Calculated properties

BiAu8O4(AsO4)7 [C2]
functional: r2SCAN meta-GGA
total magnetic moment per atom: 0.00 μB/atom

Ba3Ir2MgO9 [#194]
functional: r2SCAN meta-GGA
atomic volume: 13.8 Å^3/atom

Mo11O48ScW12 [#65]
functional: r2SCAN+U
enthalpy of formation: -2.18 eV per atom

AlFe2Pt3 [#65], neutral Fe vacancy
functional: r2SCAN meta-GGA
change in net spin moment caused by a single vacancy: -3.36 μ_B

Nb3Tc2 [#139]
functional: r2SCAN meta-GGA
elastic shear modulus: 106 GPa
Young's modulus E: 277 GPa

FeBe16Sn7Ge8As32 [P-4]
functional: HSE06 hybrid DFT
calculated E_gap: 0.00 eV

As16MoSb16Sn15Zn16 [#1]
functional: r2SCAN+rVV10
crystal density: 5.69 g/cm³
energy relative to competing phases: 43 meV atom⁻¹
cohesive energy: 2.92 eV per atom

SrAu2In2 [Pnma], neutral Au vacancy
functional: r2SCAN meta-GGA
change in net spin moment caused by a single vacancy: 0.00 μ_B

Mn2Ni4Zr3 [#2], (-111) surface plane
functional: r2SCAN meta-GGA
surface formation energy: 2.03 J/m2

Ga20O48Sc11V [#22]
functional: r2SCAN meta-GGA
B_0: 180 GPa

copper zinc silicon sulfide (Cu2ZnSiS4) [#31]
functional: a calculation of effective masses (r2SCAN on HSE06+D3's structure, without spin-orbit coupling)
energy separation between the CBM and the opposite-spin conduction band edge: 0.00 eV
splitting between the lowest and next conduction bands at the conduction band minimum: 0.43 eV
minimum energy spacing between the highest and second-highest valence bands near the band edge: 0.10 eV
minimum eigenvalue of the hole effective-mass tensor: 0.57 m_0
maximum eigenvalue of the hole effective-mass tensor: 2.89 m_0
energy separation between the VBM and the opposite-spin valence band edge: 0.00 eV

AgCuHgSnTe4 [#82], (001) surface plane
functional: the study of adsorption in HSE06 (starting from r2SCAN+rVV10's structures)
remark: on one of two sides that nearly tie
hybrid-DFT (HSE06) adsorption energy for *O: 1.79 eV
E_ads(O) − E_ads(S) (HSE06): 1.298 eV